Computed values

O vacancy with added H near the interface of orthorhombic Hf0.5Zr0.5O2(100) on amorphous SiO2, 5.7 Å into the amorphous SiO2 from interface 1 | TASK (remark: one site in one model; one charge is only metastable; the passivant doesn't stay bonded at the defect; its depth differs with its charge; the same calculation in HSE06 missed its lab check) | trap level Et(+2/+1) referenced to EV of orthorhombic Hf0.5Zr0.5O2 -0.07 eV
interstitial H near the interface of orthorhombic Hf0.5Zr0.5O2(100) on amorphous Al2O3, 1.4 Å into the amorphous Al2O3 from interface 1, bonded to 1 O at charge +1, bonded to 1 Hf + 1 Zr at charge -1 | HSE (remark: one site in one model; a metastable level; the H stays a proton, with its electrons on the stack's own atoms; its depth differs with its charge; this method missed its lab check) | trap level Et(+1/0) referenced to EV of orthorhombic Hf0.5Zr0.5O2 5.24 eV | EC − ε(+1/0) for orthorhombic Hf0.5Zr0.5O2 0.32 eV | thermodynamic charge-state transition energy (+1/0) measured from the valence band top of amorphous Al2O3 4.86 eV | (+1/0) charge transition level below the CBM of amorphous Al2O3 0.58 eV | trap level Et(0/-1) referenced to EV of orthorhombic Hf0.5Zr0.5O2 3.35 eV | EC − ε(0/-1) for orthorhombic Hf0.5Zr0.5O2 2.22 eV